formula & case & functional & remark & thermochemical threshold energy at 0 K [eV] \\
\hline
F-atom loss on electron ionization of gaseous SiH₃F (products: SiH₃⁺ + F + 2 e⁻) & - & PBE0-D3(BJ)//ωB97X-D3(BJ) & not checked against measurements & 14.40 \\
ion-pair production in the gas phase (e + HC₃N → C₂H⁺ + CN⁻ + e) & parent molecule: cyanoacetylene & PBE0-D3(BJ)//ωB97X-D3(BJ) & not checked against measurements & 14.35 \\
the gas-phase dissociative electron attachment e⁻ + BMe2(OEt) → BMe2 + OEt⁻ & - & B2GP-PLYP-D3(BJ)//ωB97X-D3(BJ) & not checked against measurements & 4.19 \\
gas-phase dissociative ionization e⁻ + CF3CF=CHF → CF3CCHF⁺ (rearranged) + F + 2 e⁻ & parent molecule: (Z)-1,2,3,3,3-pentafluoropropene & ωB97M-V//ωB97X-D3(BJ) & - & 12.92 \\
ZnBr + Cl⁻ channel of DEA to gaseous ZnClBr & - & ωB97M-V//ωB97X-D3(BJ) & not checked against measurements & 0.79 \\
Cl⁻ + GeOCl⁺ ion-pair channel of gas-phase GeOCl₂ under electron impact & - & r2SCAN-D4//ωB97X-D3(BJ) & not checked against measurements & 9.28 \\
gas-phase ion-pair formation e⁻ + WO2Me → WO2⁻ + CH3⁺ + e⁻ & - & r2SCAN-D4//ωB97X-D3(BJ) & not checked against measurements & 11.39 \\
I-atom loss on electron ionization of gaseous GaBrI (products: GaBr⁺ + I + 2 e⁻) & - & ωB97M-V//ωB97X-D3(BJ) & not checked against measurements & 10.41 \\